formula	space group	system	method	remark	result
AgSO3	C2/m	on the lattice of AgSeO3	r2SCAN+D3(BJ)	-	mean nearest-neighbor separation 1.640 Å; average distance from the S site to its 3 nearest neighbors 1.511 Å
Ba2O2Se2Zr	I4/mmm	on the lattice of Sr2ZrO2Se2	HSE06	-	mean nearest-neighbor separation 2.525 Å; average distance from the Ba site to its 9 nearest neighbors 3.032 Å
GeRu8	I4/mmm	-	r2SCAN	-	formation enthalpy 0.1 eV atom⁻¹
Cl2HK	I4/mcm	-	rev-vdW-DF2	-	formation enthalpy -1.4 eV atom⁻¹
Nb3Pd2	I4/mmm	-	PET-OMAD-S (machine-learned potential)	without LO-TO splitting	highest optical phonon frequency at Γ 222 cm⁻¹
Ca2Ga3LaPdPt2	Amm2	-	PBEsol	-	formation enthalpy -0.8 eV atom⁻¹
BiCuO2	P6_3/mmc	-	PBEsol	without LO-TO splitting	highest optical phonon frequency at Γ 690 cm⁻¹
MnGa2S4	P-3m1	-	rVV10	not the ground state	near-Fermi-level density of states (DOS, window half-width ≈ 0.2 eV) 0.185 states/eV per atom; spin polarization near EF 43.54 %; shear modulus (VRH average) 20.50 GPa; E_VRH 52.68 GPa; C11 94.81 GPa; C12 32.25 GPa
In4Ni3Pt2	P3m1	-	r2SCAN	-	near-Fermi-level density of states (DOS, window half-width ≈ 0.2 eV) 0.459 states/eV per atom; shear modulus (VRH average) 38.10 GPa; E_VRH 103.7 GPa; C11 163.6 GPa; C12 110.9 GPa; C13 88.08 GPa
ordered ZrIn0.5Al0.25Ga0.25	Cmmm	-	HSE06	-	mean atomic volume 20 Å³ per atom
BiPSb2Sc4	P-3m1	-	PBEsol	-	bulk modulus B 77 GPa
GeMn	Pm-3m	on the lattice of MnSi	r2SCAN	-	elastic Debye temperature θD 444.4 K